Simulation summary

The reaction [C5H13O2Si]* + Ru(EtCp)2 → EtCp* + [C5H13O2Si]Ru(EtCp)* (Ru(EtCp)2 = bis(ethylcyclopentadienyl)ruthenium) at a full inhibitor layer of trimethoxy(propyl)silane (bound by Si(nPr)(OMe)3 + H* → SiC5H13O2* + CH4O; 2.5 per nm²) on amorphous HfO2 surface with an OH density of 6.7 nm⁻² (at a gas pressure of 10 Pa, in a 1.19 nm² simulation cell) was studied in transition-state theory on r2SCAN+rVV10 (remark: not checked against measurements; from a constrained structure, not a true saddle; one patch of a glass that a learned potential made; with estimated vibrations), where its log₁₀ of the Arrhenius prefactor for the surface reaction starting from the adsorbed state, in s⁻¹, at 250 °C equals 12.5 and its log10 k_fwd (k_fwd in s⁻¹, adsorbed reactant) at 250 °C equals -33.9.

The reaction HfCp(NMe2)3 → Hf(C5H5)(NMe2)2* + NMe2* (HfCp(NMe2)3 = (cyclopentadienyl)tris(dimethylamido)hafnium) at a full inhibitor layer of pyridine (bound by pyridine → C5H4N* + ½ H2; 4.7 per nm²) on bare Cu(111) (1.48 nm² cell, gas at 10 Pa) was studied in transition-state theory on r2SCAN+rVV10 (remark: not checked against measurements; a surface atom is drawn up, over an unknown barrier; from a constrained structure, not a true saddle; with estimated vibrations), where its log₁₀ of the Arrhenius prefactor for the surface reaction starting from the adsorbed state, in s⁻¹, at 250 °C equals 9.8 and its log10 k_fwd (k_fwd in s⁻¹, adsorbed reactant) at 250 °C equals -26.8.

The reaction [C2H3O2]* + Ru(dmbd)(CO)3 → [C2H3O2]Ru(dmbd)(CO)2* + CO (Ru(dmbd)(CO)3 = tricarbonyl(2,3-dimethylbutadiene)ruthenium) at a full inhibitor layer of acetic acid (bound by AcOH + NH2* → C2H3O2* + NH3; 4.3 per nm²), less one molecule per cell, on amorphous Si3N4 with 4.3 NH2 and 4.3 NH per nm² (1.16 nm² cell, gas at 10 Pa) was studied in transition-state theory on r2SCAN+rVV10 (remark: not checked against measurements; an unconfirmed saddle; its edge-sharing tetrahedra may be unusually reactive; one patch of a glass that a learned potential made; the slab has a lower form; with estimated vibrations), where its log₁₀ of the Arrhenius prefactor for the surface reaction starting from the adsorbed state, in s⁻¹, at 250 °C equals 11.4 and its log10 k_fwd (k_fwd in s⁻¹, adsorbed reactant) at 250 °C equals -5.7.

Within transition-state theory on r2SCAN+rVV10, the reaction MoO2Br* + H2 → MoHOBr(OH)* on non-crystalline SiO2 with 4.1 OH nm⁻², on which O-H* + MoO2Br2 → O-MoO2Br* + HBr has taken place (at a gas pressure of 10 Pa, in a 1.45 nm² simulation cell) (remark: not checked against measurements; a lower path may exist; one patch of a glass that a learned potential made; the slab has a lower form; with estimated vibrations) is found to have a log₁₀ of the Arrhenius prefactor for the surface reaction starting from the adsorbed state, in s⁻¹, at 250 °C of 10.6 and a log10 k_fwd (k_fwd in s⁻¹, adsorbed reactant) at 250 °C of -2.9.

The reaction [C5H7O2]* + HfCp(OMe)3 → OMe* + [C5H7O2]Hf(C5H5)(OMe)2* (HfCp(OMe)3 = (cyclopentadienyl)trimethoxohafnium) at a full inhibitor layer of acetylacetone (enol) (bound by Hacac → C5H7O2* + ½ H2; 2.7 per nm²) on clean W(110) surface (at a gas pressure of 10 Pa, in a 1.48 nm² simulation cell) was studied in transition-state theory on r2SCAN+rVV10 (remark: not checked against measurements; with estimated vibrations), where its log₁₀ of the Arrhenius prefactor for the surface reaction starting from the adsorbed state, in s⁻¹, at 250 °C equals 7.1 and its log10 k_fwd (k_fwd in s⁻¹, adsorbed reactant) at 250 °C equals -12.5.

Within transition-state theory on r2SCAN+rVV10, the reaction Al(iBu)3 → C12H26Al* + H* (by C-H scission; Al(iBu)3 = triisobutylaluminium) on clean Ru(0001) surface (at a gas pressure of 10 Pa, in a 1.57 nm² simulation cell) (remark: this method missed its lab check on sticking probabilities; a lower path may exist; with estimated vibrations) is found to have a log₁₀ of the Arrhenius prefactor for the surface reaction starting from the adsorbed state, in s⁻¹, at 250 °C of 13.8 and a log10 k_fwd (k_fwd in s⁻¹, adsorbed reactant) at 250 °C of 9.8.

The reaction MoCl5 → MoCl5* (between the inhibitors) at a full inhibitor layer of methanethiol (bound by MeSH → CH3S* + ½ H2; 6.2 per nm²), less one molecule per cell, on TiN (100), bare (at a gas pressure of 10 Pa, in a 1.78 nm² simulation cell) was studied in transition-state theory on r2SCAN+rVV10 (remark: not checked against measurements; from a constrained structure, not a true saddle; its electronic state is in doubt; the adsorbed precursor is ionized, so this holds only at about one per cell; the top may be a constrained point on the way into the layer; with estimated vibrations), where its log₁₀ of the Arrhenius prefactor for the surface reaction starting from the adsorbed state, in s⁻¹, at 400 °C equals 12.2 and its log10 k_fwd (k_fwd in s⁻¹, adsorbed reactant) at 400 °C equals 11.7.

Within transition-state theory on r2SCAN+rVV10, the reaction Ru(dmbd)(CO)3 → Ru(dmbd)(CO)2* + CO* (Ru(dmbd)(CO)3 = tricarbonyl(2,3-dimethylbutadiene)ruthenium) on clean Mo(110) surface (at a gas pressure of 10 Pa, in a 1.12 nm² simulation cell) (remark: this method missed its lab check on sticking probabilities; a lower path may exist) is found to have a log₁₀ of the Arrhenius prefactor for the surface reaction starting from the adsorbed state, in s⁻¹, at 250 °C of 12.9 and a log10 k_fwd (k_fwd in s⁻¹, adsorbed reactant) at 250 °C of 9.3.

The reaction O-[C4H12NSi]* + AlMe2(OiPr) → O-AlMe(OiPr)* + [C4H12NSi]Me (AlMe2(OiPr) = isopropoxodimethylaluminium) at a full inhibitor layer of bis(dimethylamino)dimethylsilane (bound by SiMe2(NMe2)2 + H* → SiC4H12N* + C2H7N; 1.8 per nm²) on amorphous Al2O3 surface with an OH density of 7.2 nm⁻² (at a gas pressure of 10 Pa, in a 1.11 nm² simulation cell) was studied in transition-state theory on r2SCAN+rVV10 (remark: not checked against measurements; one patch of a glass that a learned potential made; the slab has a lower form; with estimated vibrations), where its log₁₀ of the Arrhenius prefactor for the surface reaction starting from the adsorbed state, in s⁻¹, at 250 °C equals 13.1 and its log10 k_fwd (k_fwd in s⁻¹, adsorbed reactant) at 250 °C equals -13.1.